When the H–Sr complex (H_i–Sr_Hf) in monoclinic HfO2 (total spin moment of 1 μB in the 0 charge state and 0 μB in the -1 charge state) is calculated with HSE06 hybrid DFT (remark: one charge is never the lowest (negative U); such energies were too low in their lab check), the vertical emission energy for recombination of a conduction band electron with the defect in charge state 0 is 3.14 eV.
When the gas-phase reaction e + RuI2(CO)2 → CO⁺ + RuI2(CO) + 2e is calculated with PBE0-D3(BJ)//ωB97X-D3(BJ) (remark: not checked against measurements), the reaction threshold energy from thermochemistry at 0 K is 15.86 eV.
We ran rev-vdW-DF2//r²SCAN+rVV10 on the reaction Ru(tmm)(CO)3 → Ru(tmm)(CO)2* + CO (Ru(tmm)(CO)3 = tricarbonyl(trimethylenemethane)ruthenium) on OH-terminated wz-CoO(0001), 5.7 bridge-bonded OH per nm², a model for cobalt's native oxide (1.40 nm² supercell) (remark: r2SCAN+rVV10 missed its lab check on barriers; a lower path may exist; this method nearly closes the oxide's gap) and found that its activation energy E_a referenced to the adsorbed state is 1.34 eV and its transition-state energy relative to the separated reactants is 0.91 eV.
When an O atom (neighbours Zn at 1.95 Å (which has 4 O), Zn at 1.99 Å (4 O), Zn at 2.11 Å (5 O), In at 2.16 Å (6 O); 3.24 Å from the defect) at an O vacancy holding one H (charge +1; as H on metal; the missing O was bonded to 2 In and 2 Zn; nearest metals Zn at 2.2 Å, In at 2.2 Å, Zn at 2.6 Å, Zn at 2.6 Å and In at 2.7 Å) in amorphous In-Ga-Zn-O (In:Ga:Zn = 5:1:6) is calculated with HSE06 on r²SCAN geometries (remark: such values missed their lab check; a learned potential made the glass), the NQCC C_Q for ¹⁷O is 3.55 MHz and the asymmetry η_Q of the quadrupole coupling tensor is 0.56.